When GaSI [I41/a] is calculated with TASK, the computed difference between the minimum direct gap and the fundamental gap with the TASK functional is 0.07 eV. When BaMg5P4 [P-3m1] is calculated with TASK, the computed difference between the minimum direct gap and the fundamental gap with the TASK functional is 0.71 eV. We ran TASK on K2NaTiOF5 [I4mm] and found that its computed difference between the minimum direct gap and the fundamental gap with the TASK functional is 0.00 eV. We ran TASK on orthorhombic ZnCd2Se2S [Imm2, #44] and found that its computed difference between the minimum direct gap and the fundamental gap with the TASK functional is 0.00 eV. When zinc-blende aluminium arsenide is calculated with TASK, the computed difference between the minimum direct gap and the fundamental gap with the TASK functional is 1.27 eV. When orthorhombic Ta3GaO9 [Pmc21, #26] is calculated with TASK, the computed difference between the minimum direct gap and the fundamental gap with the TASK functional is 0.04 eV. We ran TASK on rhombohedral CdSr3O4 [R-3c, #167] and found that its computed difference between the minimum direct gap and the fundamental gap with the TASK functional is 0.00 eV. When SrMg2Sb2 [P-3m1] is calculated with TASK, the computed difference between the minimum direct gap and the fundamental gap with the TASK functional is 0.97 eV. When chalcopyrite cadmium silicon diarsenide is calculated with TASK, the computed difference between the minimum direct gap and the fundamental gap with the TASK functional is 0.00 eV. When monoclinic InCdAgS3 [Cm, #8] is calculated with TASK, the computed difference between the minimum direct gap and the fundamental gap with the TASK functional is 0.02 eV. We ran TASK on tetragonal Al2MgSiN4 [I-42m, #121] and found that its computed difference between the minimum direct gap and the fundamental gap with the TASK functional is 0.24 eV. When Sr3Al2O6 [R-3m] is calculated with TASK, the computed difference between the minimum direct gap and the fundamental gap with the TASK functional is 0.02 eV. We ran TASK on AgGaTeS [I212121] and found that its computed difference between the minimum direct gap and the fundamental gap with the TASK functional is 0.02 eV. We ran TASK on triclinic AgOF [P-1, #2] and found that its computed difference between the minimum direct gap and the fundamental gap with the TASK functional is 0.13 eV. When orthorhombic SnSr2 [Pnma, #62] is calculated with TASK, the computed difference between the minimum direct gap and the fundamental gap with the TASK functional is 0.00 eV. When orthorhombic digold trisulfide [Fdd2, #43] is calculated with TASK, the computed difference between the minimum direct gap and the fundamental gap with the TASK functional is 0.19 eV.